DFT results

With GW (G0W0@PBE), we obtain for HfSn₂SSe₅ [No. 156] a calculated E_g (direct) of 1.578 eV.
Calculations on CaGeC₂O₆ [No. 148] with PBE0-1/3 yield a calculated E_g (direct) of 6.437 eV and a median optical transition energy E_med of 10.88 eV.
Calculations on Na2H11PO8 [Pmn21] (+3% uniaxial strain along [100], other dimensions held) with rVV10 yield a calculated E_g (direct) of 4.870 eV.
Calculations on Ba2UZnO6 [Fm-3m] with hybrid DFT (HSE06) yield a calculated E_g (direct) of 3.632 eV.
With DFT-PBEsol, we obtain for orthorhombic AgCNS [No. 58] ((001) in-plane biaxial strain of +2%) a calculated E_g (direct) of 2.114 eV.
With hybrid DFT (HSE06), we obtain for In2Si2S5O [Cm] (on the lattice of Al2Si2S5O) a calculated E_g (direct) of 2.293 eV.
With GW (G0W0@r2SCAN), we obtain for HfClI₃ [No. 186] a calculated E_g (direct) of 5.723 eV.
With AM05, we obtain for SnB₂Te₄ [No. 97] a calculated E_g (direct) of 1.102 eV.